A (10-10)-oriented slab of CrAg2O2 (≈10 Å thick, Ag → Cu substitution at the outermost Ag sites) was studied in DFT-HSE06, where its work function equals 4.92 eV.

A (100)-oriented surface of Bi2Ti2Sr2OF2 (#139) (thickness t = 8.1 Å) was studied in DFT (LDA), where its work function equals 2.34 eV.

A (11-20)-oriented surface of VZrHf2N4 (#160) (thickness t = 6.3 Å) was studied in DFT-r2SCAN, where its work function equals 3.30 eV.

A (110)-oriented slab of Pd2ZrMg (≈9 Å thick, Mg → Sn substitution at the outermost Mg sites) was studied in DFT-PBEsol, where its work function equals 4.20 eV.

A (11-20)-oriented surface of Rh4YMgSb2 (#166) (thickness t = 11.1 Å) was studied in SOGGA, where its work function equals 3.97 eV.

A (110)-oriented surface of ZnYMgCa (#216) (thickness t = 7.8 Å) was studied in DFT-PBEsol, where its work function equals 3.40 eV.

Within DFT-r2SCAN, a (10-10)-oriented slab of AlCrTaC (around 8 Å in thickness, indices relative to the ordered structure's axes, outermost Al exchanged for Ti) (remark: doubtful) is found to have a work function of 3.97 eV.

A (010) film of ScHfAu4 (about 9 Å thick ({100} on the underlying tetragonal axes), with Hg for the outermost Au) was studied in WC, where its work function equals 2.79 eV.

A (001)-oriented surface of Al2Cr (#141) (thickness t = 17.3 Å) was studied in DFT-HSE06, where its work function equals 4.55 eV.

Within DFT-HSE06, a (10-10)-oriented surface of Al2Sc (#194) (thickness t = 4.6 Å) is found to have a work function of 3.64 eV.

A (110)-oriented surface of Pt8Mg (#139) (thickness t = 11.7 Å) was studied in DFT-PBEsol, where its work function equals 5.62 eV.

A (110)-oriented surface of Pt3Fe2Mo (#123) (thickness t = 3.8 Å) was studied in DFT-r2SCAN, where its work function equals 4.91 eV.

Within DFT (LDA), a (100)-oriented surface of CuNiCo (#129) (thickness t = 4.9 Å) is found to have a work function of 4.37 eV.

Within r2SCAN+SOC, the (0001) surface of La2Y3 (R-3m) (14.5 Å film) is found to have a work function of 3.45 eV.

A (001)-oriented surface of Cu5CoTi6 (#12) (thickness t = 12.6 Å) was studied in DFT (LDA) (remark: doubtful), where its work function equals 3.76 eV.

A (10-10)-oriented surface of Fe6Ge2P (#189) (thickness t = 10.9 Å) was studied in DFT-r2SCAN, where its work function equals 4.59 eV.